SrPaF6 (Fm-3m) by DFT (r2SCAN) → Pa 6d orbital occupancy per atom 1.1, occupied Pa 6d band centre relative to the VBM -7.16 eV, Pa 5f orbital occupancy per atom 1.7, occupied Pa 5f band centre relative to the VBM -2.58 eV, F 2p orbital occupancy per atom 5.5, occupied F 2p band centre relative to the VBM -6.51 eV
Cs4InBr5 (I4) by r2SCAN+rVV10 → Cs 5p orbital occupancy per atom 6.0, occupied Cs 5p band centre relative to the VBM -7.62 eV, In 5s orbital occupancy per atom 1.9, occupied In 5s band centre relative to the VBM -2.35 eV, In 5p orbital occupancy per atom 0.9, Br 4p orbital occupancy per atom 5.7
Y$_{4}$GeAs$_{2}$Se (P2/m) by DFT (r2SCAN) → Y 4d orbital occupancy per atom 1.9, Ge 4s orbital occupancy per atom 1.4, centroid of the occupied Ge 4s PDOS (E$_{F}$ = 0) -7.82 eV, Ge 4p orbital occupancy per atom 3.2, centroid of the occupied Ge 4p PDOS (E$_{F}$ = 0) -1.30 eV, As 4s orbital occupancy per atom 1.5
ZrSbSe (Immm) by DFT (r2SCAN) → Zr 4d orbital occupancy per atom 2.9, centroid of the occupied Zr 4d PDOS (E$_{F}$ = 0) -2.69 eV, Sb 5s orbital occupancy per atom 1.6, centroid of the occupied Sb 5s PDOS (E$_{F}$ = 0) -9.52 eV, Sb 5p orbital occupancy per atom 3.4, centroid of the occupied Sb 5p PDOS (E$_{F}$ = 0) -2.98 eV